tin at a Σ5 (001) twist boundary in body-centered cubic molybdenum (substituting for Mo, 2.01 solute atoms per nm²) was studied in LAK + Landauer transport (remark: the same calculation in r2SCAN missed its lab check on pure metals' clean boundaries; may not be converged), where its solute-induced increase in specific grain boundary resistance equals 0.1 fΩ m², its area-specific resistance equals 1.29 fΩ m², its average electron reflection coefficient equals 60.7 % and its Landauer conductance per unit area equals 0.4695 ×10¹⁵ S/m².
Within r²SCAN + Landauer transport, Mn at the Σ5(001) twist GB in fcc Cu (substituting for Cu, 1.56 solute atoms per nm²) (remark: this method missed its lab check on pure metals' clean boundaries; what a magnetic solute adds depends strongly on the functional; may not be converged) is found to have a solute-induced increase in specific grain boundary resistance of 0.038 fΩ m², an area-specific resistance of 0.196 fΩ m², an average electron reflection coefficient of 17.8 % and a Landauer conductance per unit area of 0.9097 ×10¹⁵ S/m².
cobalt substituted for silicon at the (101) twin boundary in MnP-structured NiSi (1.98 solute atoms per nm²) was studied in r²SCAN + Landauer transport (remark: this method missed its lab check on pure metals' clean boundaries; a lower structure may exist; what a magnetic solute adds depends strongly on the functional; may not be converged), where its solute-induced increase in specific grain boundary resistance equals 1.19 fΩ m², its area-specific resistance equals 2.86 fΩ m², its average electron reflection coefficient equals 64.2 % and its Landauer conductance per unit area equals 0.2240 ×10¹⁵ S/m².
Within r²SCAN + Landauer transport, Ni substituting for Si at the (113) twin boundary in C54 TiSi<sub>2</sub> (2.79 solute atoms per nm², with a the shortest axis and c the longest) (remark: this method missed its lab check on pure metals' clean boundaries; the solute changed the boundary's structure; may not be converged) is found to have a solute-induced increase in specific grain boundary resistance of -0.060 fΩ m², an area-specific resistance of 1.61 fΩ m², an average electron reflection coefficient of 49.2 % and a Landauer conductance per unit area of 0.3049 ×10¹⁵ S/m².
Within LDA + Landauer transport, Co solute at the fcc Ir Σ3 (111)[1-10] STGB (coherent twin) (substituting for Ir, 1.3 solute atoms per nm²) (remark: the same calculation in r2SCAN missed its lab check on pure metals' clean boundaries; the functionals differ widely on the added resistance; what a magnetic solute adds depends strongly on the functional; may not be converged) is found to have a solute-induced increase in specific grain boundary resistance of 0.0305 fΩ m², an area-specific resistance of 0.127 fΩ m², an average electron reflection coefficient of 19.6 % and a Landauer conductance per unit area of 1.546 ×10¹⁵ S/m².
Within PBEsol + Landauer transport, Ag guest atoms at the symmetric (11-21)[1-100] tilt boundary of hcp Ru (substituting for Ru, 1.19 solute atoms per nm²) (remark: the same calculation in r2SCAN missed its lab check on pure metals' clean boundaries; may not be converged) is found to have a solute-induced increase in specific grain boundary resistance of 0.080 fΩ m², an area-specific resistance of 0.478 fΩ m², an average electron reflection coefficient of 42.7 % and a Landauer conductance per unit area of 0.8939 ×10¹⁵ S/m².
Ag at the Σ9 (114)[1-10] symmetric tilt grain boundary in fcc Rh (substituting for Rh, 0.82 solute atoms per nm²) was studied in r²SCAN + Landauer transport (remark: this method missed its lab check on pure metals' clean boundaries; may not be converged), where its solute-induced increase in specific grain boundary resistance equals 0.041 fΩ m², its area-specific resistance equals 0.451 fΩ m², its average electron reflection coefficient equals 51.7 % and its Landauer conductance per unit area equals 1.147 ×10¹⁵ S/m².
Within PBEsol + Landauer transport, B at the Σ3(110) twist GB in bcc W (interstitial, 1.17 solute atoms per nm²) (remark: the same calculation in r2SCAN missed its lab check on pure metals' clean boundaries; the functionals differ widely on the added resistance; may not be converged) is found to have a solute-induced increase in specific grain boundary resistance of -0.080 fΩ m², an area-specific resistance of 1.27 fΩ m², an average electron reflection coefficient of 52.9 % and a Landauer conductance per unit area of 0.4166 ×10¹⁵ S/m².
Within r²SCAN + Landauer transport, W substituting for Al at the Σ11 (113)[1-10] symmetric tilt grain boundary in L12 Al3Sc (1.81 solute atoms per nm²) (remark: this method missed its lab check on pure metals' clean boundaries; may not be converged) is found to have a solute-induced increase in specific grain boundary resistance of -0.13 fΩ m², an area-specific resistance of 1.60 fΩ m², an average electron reflection coefficient of 47.9 % and a Landauer conductance per unit area of 0.2985 ×10¹⁵ S/m².
Within LAK + Landauer transport, W substituting for Al at the Σ5 (210)[001] symmetric tilt grain boundary in CsCl-type NiAl (1.36 solute atoms per nm²) (remark: the same calculation in r2SCAN missed its lab check on pure metals' clean boundaries; may not be converged) is found to have a solute-induced increase in specific grain boundary resistance of 0.231 fΩ m², an area-specific resistance of 1.08 fΩ m², an average electron reflection coefficient of 52.3 % and a Landauer conductance per unit area of 0.4834 ×10¹⁵ S/m².
O at the Σ11 (113)[1-10] symmetric tilt grain boundary in fcc Al (interstitial, 2.52 solute atoms per nm²) was studied in r²SCAN + Landauer transport (remark: this method missed its lab check on pure metals' clean boundaries; may not be converged), where its solute-induced increase in specific grain boundary resistance equals 0.090 fΩ m², its area-specific resistance equals 0.436 fΩ m², its average electron reflection coefficient equals 38.6 % and its Landauer conductance per unit area equals 0.8840 ×10¹⁵ S/m².
Within PBEsol + Landauer transport, S substituting for Cu at the (112)[1-10] symmetric tilt grain boundary in θ-CuAl<sub>2</sub> (1.21 solute atoms per nm²) (remark: the same calculation in r2SCAN missed its lab check on pure metals' clean boundaries; may include another fault beside the boundary; a lower structure may exist; may not be converged) is found to have a solute-induced increase in specific grain boundary resistance of 0.205 fΩ m², an area-specific resistance of 0.721 fΩ m², an average electron reflection coefficient of 42.6 % and a Landauer conductance per unit area of 0.5904 ×10¹⁵ S/m².
Within r²SCAN + Landauer transport, Ag_Ru substitution at the Σ3 (111)[1-10] STGB in CsCl-type RuAl (3.24 solute atoms per nm²) (remark: this method missed its lab check on pure metals' clean boundaries; the solute hardly binds there; the solute's site lies off the boundary plane; may not be converged) is found to have a solute-induced increase in specific grain boundary resistance of 0.17 fΩ m², an area-specific resistance of 1.67 fΩ m², an average electron reflection coefficient of 69.9 % and a Landauer conductance per unit area of 0.4178 ×10¹⁵ S/m².
Within r²SCAN + Landauer transport, Ru substituting for Co at the Σ3 (112)[1-10] symmetric tilt grain boundary in fluorite CoSi2 (2.89 solute atoms per nm²) (remark: this method missed its lab check on pure metals' clean boundaries; may not be converged) is found to have a solute-induced increase in specific grain boundary resistance of 0.16 fΩ m², an area-specific resistance of 1.87 fΩ m², an average electron reflection coefficient of 60.3 % and a Landauer conductance per unit area of 0.3227 ×10¹⁵ S/m².